1. orthorhombic LuRuB2 (space group Pnma, no. 62), relaxed using the r2SCAN functional, b the shortest axis and c the longest: r²SCAN + spin-orbit coupling + Boltzmann transport with a constant mean free path (remark: the same calculation in r2SCAN missed its lab check) apparent carrier concentration from the magnitude of the mean Hall coefficient at 295 K 1.60 ×10²² cm⁻³, Hall mobility per nm of mean free path at 295 K 1.62 cm²/(V s)
2. hexagonal Lu2Ni12As7 (space group P-6, no. 174), after r2SCAN structural relaxation: PBEsol + Boltzmann transport with a constant mean free path (remark: the same calculation in r2SCAN missed its lab check; so anisotropic that a polycrystal's value can lie far from the mean) apparent carrier concentration from the magnitude of the mean Hall coefficient at 295 K 0.726 ×10²² cm⁻³, Hall mobility per nm of mean free path at 295 K 3.10 cm²/(V s)
3. monoclinic Sc3NiSi3 (space group C2/m, no. 12), relaxed using the r2SCAN functional, b the shortest axis and c the longest: HSE06 + Boltzmann transport with a constant mean free path (remark: the same calculation in r2SCAN missed its lab check) apparent carrier concentration from the magnitude of the mean Hall coefficient at 295 K 1.35 ×10²² cm⁻³, Hall mobility per nm of mean free path at 295 K 1.86 cm²/(V s)
4. cubic ScRh3B (space group Pm-3m, no. 221), after r2SCAN structural relaxation: LAK + Boltzmann transport with a constant mean free path (remark: the same calculation in r2SCAN missed its lab check) apparent carrier concentration from the magnitude of the mean Hall coefficient at 295 K 5.38 ×10²² cm⁻³, Hall mobility per nm of mean free path at 295 K 0.922 cm²/(V s)
5. hexagonal LiCu2Sn (space group P63/mmc, no. 194), after r2SCAN structural relaxation: PBEsol + Boltzmann transport with a constant mean free path (remark: the same calculation in r2SCAN missed its lab check) apparent carrier concentration from the magnitude of the mean Hall coefficient at 295 K 2.53 ×10²² cm⁻³, Hall mobility per nm of mean free path at 295 K 1.85 cm²/(V s)
6. Li2In (space group Cmcm), r2SCAN structure, axes c < a < b: r²SCAN + spin-orbit coupling + Boltzmann transport with a constant mean free path (remark: the same calculation in r2SCAN missed its lab check) apparent carrier concentration from the magnitude of the mean Hall coefficient at 295 K 2.56 ×10²² cm⁻³, Hall mobility per nm of mean free path at 295 K 1.50 cm²/(V s)
7. rhombohedral Rh3In2S2 (space group R-3m, no. 166), after r2SCAN structural relaxation: r²SCAN + Boltzmann transport with a constant mean free path (remark: this method missed its lab check) apparent carrier concentration from the magnitude of the mean Hall coefficient at 295 K 1.20 ×10²² cm⁻³, Hall mobility per nm of mean free path at 295 K 2.54 cm²/(V s)
8. monoclinic Ba3Cd2As4 (space group C2/m, no. 12), structure optimized with r2SCAN, axes chosen so that a > c > b: PBEsol + Boltzmann transport with a constant mean free path (remark: the same calculation in r2SCAN missed its lab check; without dispersion, so weakly bound layers or chains may lie too far apart; its Fermi surface is small, so slight doping could change this greatly; it has a gap, or nearly one, in some functional, so may be no metal; so anisotropic that a polycrystal's value can lie far from the mean) apparent carrier concentration from the magnitude of the mean Hall coefficient at 295 K 0.0859 ×10²² cm⁻³, Hall mobility per nm of mean free path at 295 K 4.78 cm²/(V s)